We ran LDA on a Sn atom occupying an Al lattice site (next to 4 Rh and 4 Ru) in Al<sub>5</sub>Rh<sub>2</sub>Ru<sub>3</sub> (C2/m) (20% Sn substitution) and found that its density of states within about 0.4 eV of the Fermi energy is 0.289 states/eV per atom.

We ran PBEsol on Ti<sub>2</sub>BaSb<sub>2</sub>S (P4/mmm) and found that its density of states within about 0.4 eV of the Fermi energy is 0.881 states/eV per atom, its spin polarisation near the Fermi level is 19.68 % and its max. atomic spin moment m<sub>s</sub> is 0.522 μB.

When a neutral native Mo interstitial in Mo<sub>2</sub>Ti<sub>2</sub>CN (I-4m2) (periodic cell with 30 atoms) is calculated with PBE, the density of states within about 0.4 eV of the Fermi energy is 0.604 states/eV per atom.

We ran vdW-DF-cx on GaAgOS (Pmm2) (remark: doubtful) and found that its density of states within about 0.4 eV of the Fermi energy is 0.113 states/eV per atom.

We ran r2SCAN on an O atom occupying a N lattice site (site 3 of 3) in Nb<sub>2</sub>Ti<sub>3</sub>N<sub>5</sub> (C2/m) (1/15 substitution) and found that its density of states within about 0.4 eV of the Fermi energy is 0.407 states/eV per atom.

We ran LDA on PbGa<sub>4</sub>Si (R3m) and found that its density of states within about 0.4 eV of the Fermi energy is 0.405 states/eV per atom.

When a neutral Ta monovacancy (site 2 of 2) in HfTa<sub>4</sub>C<sub>5</sub> (tetratantalum hafnium pentacarbide) (Immm) (periodic cell with 30 atoms) is calculated with r2SCAN, the density of states within about 0.4 eV of the Fermi energy is 0.252 states/eV per atom.

We ran PBE on a Ga atom occupying a Si lattice site in MnP-type nickel monosilicide (1/16 substitution) and found that its density of states within about 0.4 eV of the Fermi energy is 0.289 states/eV per atom.

When Pb<sub>3</sub>MgAg<sub>4</sub>Pt<sub>4</sub> (Pmm2) is calculated with PBE, the density of states within about 0.4 eV of the Fermi energy is 0.475 states/eV per atom.

When Al<sub>4</sub>CuRu (P4/mmm) is calculated with optB88-vdW, the density of states within about 0.4 eV of the Fermi energy is 0.381 states/eV per atom.

When a C atom occupying a N lattice site (site 3 of 3) in Zr<sub>7</sub>HfN<sub>8</sub> (C2/m) (12.5% C substitution) is calculated with LDA, the density of states within about 0.4 eV of the Fermi energy is 0.300 states/eV per atom.

When SnSiGe<sub>2</sub> (Pmm2) is calculated with r2SCAN, the density of states within about 0.4 eV of the Fermi energy is 0.030 states/eV per atom and the excess enthalpy over a mechanical mixture of Pmma SnGe and Pmma SiGe is 46.05 meV atom⁻¹.

We ran PBEsol on HfC (hafnium carbide) (Immm) and found that its density of states within about 0.4 eV of the Fermi energy is 0.148 states/eV per atom, its free-carrier plasma energy averaged over all directions is 3.542 eV and its ρ × λ (directional average) is 27.16 10⁻¹⁶ Ω m².

We ran r2SCAN on PdCo<sub>5</sub> (Cm) and found that its density of states within about 0.4 eV of the Fermi energy is 0.805 states/eV per atom, its spin polarisation near the Fermi level is -66.92 % and its max. atomic spin moment m<sub>s</sub> is 1.971 μB.

When a S atom occupying a C lattice site in Zr<sub>3</sub>CN (R3c) (1/6 substitution) is calculated with r2SCAN, the density of states within about 0.4 eV of the Fermi energy is 0.542 states/eV per atom.

When a neutral Si monovacancy (9-fold site) in ReHfSi (P31m) (periodic cell with 27 atoms) is calculated with rSCAN, the density of states within about 0.4 eV of the Fermi energy is 0.407 states/eV per atom.